First-principles data

formula	space group	system	functional	remark	result
CaLa₂RhO₆	R3̄	-	OFR2	doubtful: the average over energy may be far from the value at the Fermi level itself, and can even change the other way	density of states within about 0.2 eV of the Fermi level 0.522 states/eV per atom
IrNi2Sn	P4/mmm	-	r2SCAN	-	density of states within about 0.2 eV of the Fermi level 0.953 states/eV per atom; mean Fermi velocity 2.255 10⁵ m/s
Pb2HgSnTeSe3	Pm	at 3 GPa	mBEEF	-	density of states within about 0.2 eV of the Fermi level 0.160 states/eV per atom
TiCo₃Ni₂	Amm2	lattice fixed to that of FeCo₃Ni₂	HSE06	-	density of states within about 0.2 eV of the Fermi level 0.359 states/eV per atom; spin polarisation near the Fermi level -9.60 %; largest spin moment on one atom 1.956 μB
GaAl₃AsSb₃	P3m1	biaxially strained by +2% in the (101̄0) plane, cell otherwise fixed	LDA	doubtful: the k-mesh, or the interpolation on it, may be too coarse	density of states within about 0.2 eV of the Fermi level 0.038 states/eV per atom
VRh	P4/mmm	-	LDA	-	density of states within about 0.2 eV of the Fermi level 1.113 states/eV per atom; mean Fermi velocity 4.323 10⁵ m/s
Pt4CoAl5	P4/mmm	-	HSE06	-	density of states within about 0.2 eV of the Fermi level 0.259 states/eV per atom; spin polarisation near the Fermi level 2.25 %; largest spin moment on one atom 1.446 μB
Mo3Co3Cu	R3m	at 8 GPa	r2SCAN	-	density of states within about 0.2 eV of the Fermi level 0.715 states/eV per atom; spin polarisation near the Fermi level -15.19 %; largest spin moment on one atom 1.593 μB
Ca₂PtPdPb₄	Amm2	lattice fixed to that of Ba₂PtPdPb₄	r2SCAN	-	density of states within about 0.2 eV of the Fermi level 0.427 states/eV per atom
InBi₂	P6/mmm	+1.6% [11̄00] uniaxial strain	optB88-vdW	-	density of states within about 0.2 eV of the Fermi level 0.525 states/eV per atom; mean Fermi velocity 9.981 10⁵ m/s
BaEuIrZn₆	P3m1	-	LDA+U	-	density of states within about 0.2 eV of the Fermi level 0.498 states/eV per atom; spin polarisation near the Fermi level 3.45 %; largest spin moment on one atom 6.737 μB
Y₃NiZn₂Al₃	P6̄2m	-	PBEsol	-	density of states within about 0.2 eV of the Fermi level 0.698 states/eV per atom